| Compound | Space group | Case | Functional | Result |
|---|---|---|---|---|
| Cs3Cr2Cl9(0001) surface | P63/mmc | Cs termination above 3 Cl | r2SCAN+U+rVV10 | shift of the outer Cs atoms toward the vacuum, relative to the slab midplane -0.10 Å |
| BaGa2As2(10-1) surface | P21/c | Ga termination above BaGaAs2 | r2SCAN+rVV10 | shift of the outer Ga atoms toward the vacuum, relative to the slab midplane -0.57 Å |
| TaB | Cmcm | (010) surface, ending in Ta over B | r²SCAN | shift of the outer Ta atoms toward the vacuum, relative to the slab midplane -0.01 Å |
| BaPt3Au2(10-10) surface | P6/mmm | a half-occupied layer of BaPt termination above Au | r²SCAN | shift of the outer Ba atoms toward the vacuum, relative to the slab midplane -0.26 Å; shift of the outer Pt atoms toward the vacuum, relative to the slab midplane -0.25 Å |
| K2RuCl6 | C2/m | (001) surface, ending in KCl2 over Cl | r2SCAN+rVV10 | shift of the outer K atoms toward the vacuum, relative to the slab midplane -0.20 Å; shift of the outer Cl atoms toward the vacuum, relative to the slab midplane -0.04 Å |
| Ag2B2SeS3(20-1) surface | C2 | a half-occupied layer of Se termination above B | r²SCAN | shift of the outer Se atoms toward the vacuum, relative to the slab midplane -0.16 Å |
| RuPS | P21/c | (001) surface, ending in P over S | r²SCAN | shift of the outer P atoms toward the vacuum, relative to the slab midplane -0.33 Å |
| Bi2GaO5(20-1) surface | C2/c | O termination above O and Bi | r²SCAN | shift of the outer O atoms toward the vacuum, relative to the slab midplane -0.11 Å |
| LaPd2Al2(103) surface | P4/nmm | PdAl termination above PdAl and 2 La | r²SCAN | shift of the outer Pd atoms toward the vacuum, relative to the slab midplane -0.17 Å; shift of the outer Al atoms toward the vacuum, relative to the slab midplane -0.32 Å |
| Ca9Sn3O2(10-10) surface | P-3m1 | a half-occupied layer of Ca termination above CaSnO, 2 Ca and CaSn | r²SCAN | shift of the outer Ca atoms toward the vacuum, relative to the slab midplane 0.10 Å |
| Bi2Si2O7(010) surface | C2/m | Bi termination above 2 O | r²SCAN | shift of the outer Bi atoms toward the vacuum, relative to the slab midplane -0.20 Å |
| MnNbO4(010) surface | C2/m | MnNbO4 termination above MnNbO4 | r2SCAN+U | shift of the outer Mn atoms toward the vacuum, relative to the slab midplane 0.13 Å; shift of the outer Nb atoms toward the vacuum, relative to the slab midplane -0.07 Å |
| Ba2Cu2FeF12(1-10) surface | P-1 | F termination above F | r²SCAN | shift of the outer F atoms toward the vacuum, relative to the slab midplane -0.41 Å |
| NiCu(01-12) surface | R-3m | NiCu termination above NiCu | r²SCAN | shift of the outer Ni atoms toward the vacuum, relative to the slab midplane -0.16 Å; shift of the outer Cu atoms toward the vacuum, relative to the slab midplane -0.04 Å |
| α-MnMoO4-type chromium vanadate(010) surface | C2/m | 2 O (out of 6 O) termination above Cr, a half-occupied layer of V, 4 O (out of 6 O) and Cr2V2O4 | r2SCAN+U | shift of the outer O atoms toward the vacuum, relative to the slab midplane 0.02 Å |
| K2Be(SeO4)2·2H2O(110) surface | P21/c | OH (out of O3H3) termination above H (out of SeH), O (out of O2H), OH (out of O2H), Se (out of SeH), O2H2 (out of O3H3) and 2 O | r²SCAN | shift of the outer H atoms toward the vacuum, relative to the slab midplane -0.79 Å; shift of the outer O atoms toward the vacuum, relative to the slab midplane -0.06 Å |
| orthorhombic MgSiN2 | Pna21 | (100) surface, ending in N over MgSi, N and N | r²SCAN | shift of the outer N atoms toward the vacuum, relative to the slab midplane -0.05 Å |
| B2AsP(110) surface | I-42d | B2AsP termination above B2AsP | r²SCAN | shift of the outer B atoms toward the vacuum, relative to the slab midplane -0.36 Å; shift of the outer As atoms toward the vacuum, relative to the slab midplane 0.20 Å; shift of the outer P atoms toward the vacuum, relative to the slab midplane 0.10 Å |
| rutile magnesium fluoride(100) surface | - | F termination above Mg | r²SCAN | shift of the outer F atoms toward the vacuum, relative to the slab midplane 0.07 Å |
| Ca3Zn9Al2(100) surface | Immm | Ca3Zn9Al2 termination above Ca3Zn9Al2 | r²SCAN | shift of the outer Al atoms toward the vacuum, relative to the slab midplane -0.06 Å |
| Ca3BiO6 | R-3 | (10-11) surface, ending in half a plane of Bi over CaO2 | r²SCAN | shift of the outer Bi atoms toward the vacuum, relative to the slab midplane -0.01 Å |
| HfNb3O6(11-20) surface | R-3 | O termination above O (out of NbO2), NbO (out of NbO2) and NbO | r²SCAN | shift of the outer O atoms toward the vacuum, relative to the slab midplane -0.12 Å |
| scheelite-type yttrium chromate(V) | - | (001) face, 2 O termination above YCr | r2SCAN+U | shift of the outer O atoms toward the vacuum, relative to the slab midplane 0.02 Å |
| potassium tetrabromoplatinate(II) | P4/mmm | (110) face, a half-occupied layer of K termination above Br | r2SCAN+rVV10 | shift of the outer K atoms toward the vacuum, relative to the slab midplane -0.42 Å |